According to r2SCAN, K2PbTe3O12 (R-3m) has an energy above hull of 0.0 meV/atom, a cohesive energy of 3.79 eV/atom, a density of 5.26 g/cm³ and a formation energy with spin-orbit coupling of -1.239 eV/atom.

According to r2SCAN, SmCH (C2/m) has a permittivity at 633 nm (ε1) of -3.1 and a permittivity at 633 nm (ε2) of 9.8.